First-principles data

compound & space group & theory & theoretical smallest direct gap [eV] \\
\hline
Ag2TiCl6 & R-3 & DSH & 4.095 \\